First-principles data

Compound & Symmetry & Case & Theory & Result \\
\hline
Mg$_{2}$HgZnS$_{4}$ & Cm & +3% biaxial strain in the (010) plane & DFT-r2SCAN & median optical transition energy E$_{med}$ 6.405 eV; E(ε) − E(0) 13.32 meV per atom; average in-plane stress (σ$_{xx}$ + σ$_{yy}$)/2 (tensile > 0) 3.195 GPa \\
beta-GaSe & P63/mmc & - & TASK & median optical transition energy E$_{med}$ 5.984 eV \\
AuAlSnSe4 & I-4 & - & mBJ & median optical transition energy E$_{med}$ 4.857 eV \\
SrSbAsO$_{6}$ & P312 & +4.5% shear strain between [1-100] and [0001] & DFT-r2SCAN & median optical transition energy E$_{med}$ 10.65 eV; E(ε) − E(0) 3.935 meV per atom; τ 2.061 GPa \\
BiSbO$_{4}$ & Cmmm & - & SCAN & median optical transition energy E$_{med}$ 6.280 eV \\
Y$_{2}$TaNbO$_{8}$ & P2 & - & DFT-r2SCAN & median optical transition energy E$_{med}$ 8.959 eV \\
RbScGaF7 & Imma & - & evGW0@r2SCAN & median optical transition energy E$_{med}$ 18.83 eV \\
NiN$_{4}$H$_{6}$O$_{4}$ & C2/m & - & rev-vdW-DF2 & median optical transition energy E$_{med}$ 5.314 eV \\
CaAu$_{2}$Se$_{4}$ & I4$_{1}$/a & at 1 GPa & DFT-r2SCAN & median optical transition energy E$_{med}$ 2.662 eV \\
Pb$_{2}$GeO$_{4}$ & I4/mmm & - & BEEF-vdW & median optical transition energy E$_{med}$ 5.674 eV \\
InS & Pnnm & +1.12% shear strain between [010] and [100] & TASK & median optical transition energy E$_{med}$ 5.577 eV \\
Mg$_{2}$Cd$_{2}$SeTe$_{3}$ & Amm2 & - & r2SCAN+rVV10 & median optical transition energy E$_{med}$ 5.169 eV \\
ZnGa2S2TeSe & P1 & - & DFT-PBEsol & median optical transition energy E$_{med}$ 4.785 eV \\
SrCaZr$_{2}$O$_{6}$ & P4/mmm & - & DFT-PBEsol & median optical transition energy E$_{med}$ 7.391 eV \\
Mg$_{3}$Al$_{2}$P$_{4}$ & C2/c & at 3 GPa & mTASK & median optical transition energy E$_{med}$ 6.290 eV \\
PbZrO3 & R3c & - & TASK & median optical transition energy E$_{med}$ 8.035 eV \\